Computed values

amorphous InGaZnO4 quenched at 270 K/ps, O atom (bonded to 2 In and 1 Ga at 1.90 to 2.42 Å), defect-free, quenched sample 3 by LAK on r2SCAN geometries (remark: such values missed their lab check; a learned potential made the glass; the sign means little, as η is near 1) → C_Q(¹⁷O) -3.75 MHz